{"formula": "Zn5SSe3Te", "sg": "R3m, no. 160", "case": "(11-20) surface, 8.0 Å film", "xc": "HSE12", "EA [eV]": 3.27}
{"formula": "In4GaAsSb4", "sg": "R3m", "case": "(11-20) surface, 9.0 Å film", "xc": "GGA-PBEsol", "EA [eV]": 3.95}
{"formula": "GdMnGe2O7", "sg": "Cmme, no. 67", "xc": "GGA-PBEsol", "largest on-site spin moment [μ_B]": 6.886}
{"formula": "KTl2Br3", "sg": "Immm", "case": "(010) surface, 16.4 Å film", "xc": "DFT-LDA", "remark": "doubtful: it includes the strain energy of another functional's geometry", "surface formation energy [J m-2]": 0.15}
{"formula": "Hf2ZrN4", "sg": "Cmcm, no. 63", "xc": "r2SCAN+D3(BJ)", "calculated width of the largest electronic gap close to E_F [eV]": 0.218, "calculated electronic gap between occupied and empty levels [eV]": 0.218}
{"formula": "Co6BSn2", "sg": "Fm-3m, no. 225", "xc": "r2SCAN+SOC", "remark": "doubtful: the run may have ended in a false, metastable or unconverged electronic or spin state", "magnetic moment [Bohr magnetons per atom]": 0.74}
{"formula": "NbWGeSi3", "sg": "P4mm, no. 99", "case": "neutral Vac(W) defect, 24-atom cell", "xc": "GGA-PBEsol", "electronic density of states near the Fermi level (within about 0.4 eV) [states/eV per atom]": 0.322}
{"formula": "Ba2La4Sb3O2", "sg": "I4/mmm, no. 139", "case": "neutral Vac(O) defect, 33-atom cell", "xc": "r²SCAN", "average outward relaxation of the first-neighbor shell around the defect [angstrom]": 0.070, "largest displacement magnitude among host-lattice atoms [angstrom]": 0.086}
{"formula": "Al6P5Sb", "sg": "C2", "case": "S substituting for Sb, 1 in 4", "xc": "r²SCAN", "unit-cell parameter a [angstrom]": 12.41, "unit cell dimension b [angstrom]": 5.544, "cell length c [angstrom]": 7.870, "average nearest-neighbor distance at the 4-coordinate dopant site [angstrom]": 2.451, "relative variation of the volume per atom [%]": -1.907}
{"formula": "Co2InSn2Pb", "sg": "Cmmm, no. 65", "xc": "optB88-vdW", "calculated VBM–CBM gap [eV]": 0.00}
{"formula": "tetragonal BaO2", "sg": "I4/mmm, no. 139", "case": "Ti(Ba) defect, 1 in 8", "xc": "GGA-PBEsol", "average nearest-neighbor distance at the 10-coordinate dopant site [angstrom]": 2.447, "relative variation of the volume per atom [%]": -0.927}
{"formula": "Ti2FeAl3", "sg": "P63/mmc, no. 194", "case": "neutral Vac(Al) defect, 36-atom cell", "xc": "GGA-PBEsol", "electronic density of states near the Fermi level (within about 0.4 eV) [states/eV per atom]": 0.971, "total magnetization of the cell [μ_B]": 0.000, "largest on-site spin moment [μ_B]": 0.000}